Simulation summary

crystal, system, theory, remark, energy (enthalpy) relative to AbBcA BaCcB stacking [meV per unit cell], interlayer gap Δz between the interfacial atomic planes [Å]
a bilayer of α-In2Se3 (fourfold side up) on α-In2Se3 (fourfold side down) in AbBcA AcBbA stacking, "under a vertical pressure of 1 GPa, sites lettered from the bottom, anions in capitals", r²SCAN+rVV10, "not checked against measurements; a layer's own planes slip at some shifts, so it may keep its form only by symmetry", 169.49, 3.669